First-principles data

Calculations on Au2Br7Rb [C2] with r²SCAN+rVV10 yield a D_calc of 5.04 g cm⁻³ and a cohesive energy of 2.40 eV/atom.
With DFT (r2SCAN), we obtain for As [C2/m] a D_calc of 4.93 g cm⁻³, a cohesive energy of 2.85 eV/atom and a DOS(EF) of 0.064 per eV per atom. Measurements on As (R-3m) find a cohesive energy of 302.5 kJ/mol (atomisation enthalpy). Measurements on As (gray, R-3m) find a density of 5.78 g/cm³ (298 K).
Calculations on PReRu [P-62m] with DFT (r2SCAN) yield a D_calc of 13.30 g cm⁻³, an energy above the convex hull of competing phases of 120 meV atom⁻¹, a cohesive energy of 6.04 eV/atom and a DOS(EF) of 0.39 per eV per atom.
Calculations on Ba2IrMnO6 [P-3m1] with r²SCAN+U yield a D_calc of 7.19 g cm⁻³ and an energy above the convex hull of competing phases of 38 meV atom⁻¹.